InGaZnO₄ (amorphous, quench rate = 270 K/ps), O atom (bonded to 3 Ga; 2.77 Å from the defect) at an O vacancy holding one H (charge +1; as H on metal; the missing O was bonded to 1 In, 1 Ga and 2 Zn; nearest metals Ga at 1.9 Å, Zn at 2.4 Å, Zn at 2.5 Å, In at 2.8 Å and Ga at 3.3 Å); r2SCAN meta-GGA (remark: not checked against measurements; a learned potential made the glass; without the cell's charged background, about 0.2 eV higher per unit of positive charge; with the core hole its sign may differ); initial-state O 1s binding-energy shift (relative to its element's mean in the defect-free film) 0.75 eV; initial-state O 1s binding-energy shift (relative to the same atom without the defect) -0.01 eV